First-principles data

Calculations on Au2 Ba1 Se4 V1 in I222, no. 23 with r2SCAN yield a cell volume per atom of 27.9 Å³ per atom. With r2SCAN, we obtain for the (100) Br2 Cl2 Cs2 Pb1 surface in I4/mmm, no. 139 (slab thickness = 8.4 Å) an ionization potential of 5.53 eV. Calculations on neutral antisite Ca on the Rh sublattice (Ca<sub>Rh</sub>) in Ca2 P1 Rh3 in R-3m, no. 166 (24-site supercell) with r2SCAN yield a D(E) averaged from about 0.4 eV below to about 0.4 eV above E<sub>F</sub> of 0.439 states/eV per atom. With HSE06, we obtain for a neutral As vacancy (site 4 of 6) in InAl3PAs3 in P3m1 (48-atom cell) (remark: doubtful) a total spin magnetic moment of the cell of 1 μ_B.